[PET-MAD-S 1.6 (machine-learned potential)] NbV2W9 in Immm: compression modulus = 213 GPa
[GAM] (110) Ti4IrAu surface in P4/mmm, slab thickness = 8.6 Å (remark: doubtful: it includes the strain energy of another functional's geometry): surface formation energy = 2.29 J/m²
[DFT-PBEsol] Na4Ag2I5Cl in C2/m: calculated band gap = 2.02 eV
[rVV10] vanadium diselenide in P6_3/mmc, Sb substitutional on Se (site 1 of 2), x_Sb = 12.5%: a = 3.381 Å, c-axis length = 25.80 Å, average distance from the impurity site to the 3 nearest atoms = 2.857 Å, lattice volume change on a per-atom basis = 2.195 %
[DFT-PBEsol] VCr5 in Cmmm: formation energy from the elements = -0.05 eV per atom
[MS-PBEl] LaPt6Ga4 in P-6m2, Hg substitutional on Ga (9-fold site), 1 out of 12 (remark: doubtful: it includes the strain energy of another functional's geometry): substitution energy E_sub = 2.77 eV
[DFT-PBEsol] tetragonal lead titanate in P4mm, Mn substitutional on Ti, 1 out of 8: total spin moment per cell = 3 μ_B, largest single-site spin moment (m_max) = 2.329 μ_B
[MS1] W3MoS5Te3 in P3m1, neutral vacant S site (site 1 of 5), cell size N_atoms = 36 (remark: doubtful): total spin moment per cell = 0.113 μ_B, largest single-site spin moment (m_max) = 0.039 μ_B
[optB88-vdW] Y3MnAlPS6 in P1, middle pair (remark: not the ground state; doubtful: the moment doesn't fit the electron count, so bands are partly filled on this k-mesh): total spin moment per cell = 7.594 μ_B, largest single-site spin moment (m_max) = 3.605 μ_B
[TASK] FeZrBr6 in C2/m, Te substitutional on Br (site 2 of 2), 1 out of 24: total spin moment per cell = 1 μ_B
[DFT-r2SCAN] (110) CrCo4 surface in I4/m, slab thickness = 7.7 Å: mean density of states in a window of roughly ±0.2 eV centred on EF = 1.029 states/eV per atom, spin polarisation in the vicinity of the Fermi level = -4.81 %, largest single-site spin moment (m_max) = 2.293 μ_B
[vdW-DF-cx] KSeO4 in P-1: CBM effective mass = 1.41 mₑ
[DFT-PBEsol] (100) Ca2CdAsSb surface in Cmc2_1, slab thickness = 6.6 Å: electron affinity = 3.82 eV
[DFT (LDA)] (100) NiAuSn6 surface in C2/m, slab thickness = 9.4 Å: mean density of states in a window of roughly ±0.2 eV centred on EF = 0.428 states/eV per atom
[HISS+SOC] TiMo4S8Se2, nanosheet (remark: doubtful): electron affinity = 5.99 eV
[DFT-PBEsol] Nb2FePtSn2 in I-42d: formation energy from the elements = -0.42 eV per atom
[DFT-PBEsol] eta2-AlCu in C2/m, Ge substitutional on Cu (site 3 of 3), 1 out of 15: mean density of states in a window of roughly ±0.4 eV centred on EF = 0.254 states/eV per atom
[DFT-r2SCAN] AuCu2Ag in P4/mmm: crystal density = 12.41 g/cc, average distance from each atom to its closest neighbor = 2.695 Å, average distance from Cu to its 12 nearest neighbors = 2.740 Å, average distance from Ag to its 12 nearest neighbors = 2.740 Å
[DFT-HSE06] AgHg2InS4 in I-42m, Bi substitutional on Hg, 1 out of 8: calculated widest band gap in the vicinity of the Fermi level = 1.158 eV, calculated HOMO-LUMO gap = 0.000 eV
[HSE06+D3(BJ)] ScHfTe4 in P2/m, sheet, 1 layer: calculated band gap = 0.00 eV
[DFT (LDA)] Ga3NPAs in Imm2, (100) surface, 7.4 Å film: WF = 5.00 eV
[AM05] Ru5Si3 in Pbam: mean density of states in a window of roughly ±0.4 eV centred on EF = 0.802 states/eV per atom
[DFT-r2SCAN] (110) TaPt2 surface in I4/mmm, slab thickness = 9.5 Å: average distance from each atom to its closest neighbor = 2.678 Å, distance between the top and bottom atomic planes of the slab = 7.077 Å, smallest interatomic separation = 2.671 Å
[r²SCAN+rVV10] HfZrTiS6 in Cm, nanosheet, 2 layers thick: electron affinity = 5.63 eV
[DFT (LDA)] zinc titanium nitride in I-42d, neutral antisite Ti on the Zn sublattice, 40-atom host supercell, chemical potentials taken from the elemental phases (remark: doubtful: it includes the strain energy of another functional's geometry): defect formation enthalpy ΔHf = -1.79 eV
[DFT-HSE06] Ga4Al3P3As4 in Cm, neutral H interstitial, 28-atom cell: displacement d_max of the most displaced host atom = 0.497 Å
[HSE06+D3(BJ)] alpha-arsenic telluride, Ta substitutional on As (6-fold site), 1 out of 12 (remark: doubtful: the k-mesh, or the interpolation on it, may be too coarse): total spin moment per cell = 2 μ_B, largest single-site spin moment (m_max) = 0.968 μ_B
[DFT-HSE06] CaY3 in P-6m2, Zr substitutional on Y (next to 12 Y), 1 out of 27: substitution energy E_sub = 0.29 eV
[DFT-HSE06] FrK2NbO4 in I-42m, (100) surface, 16.2 Å film: calculated lowest direct bandgap = 4.304 eV
[DFT-PBEsol] NbNiSi2 in P4/nmm: net magnetic moment μ = 0.05 Bohr magnetons per atom
[HSEsol] Mg2Zn4S5Te in P3: calculated widest band gap in the vicinity of the Fermi level = 3.240 eV, calculated HOMO-LUMO gap = 3.240 eV
[SevenNet-l3i5 (machine-learned potential)] La3IrAu in Cmcm, neutral Ir-on-La antisite (4-fold site), 30-atom cell, from the pure elements: defect formation enthalpy ΔHf = 2.18 eV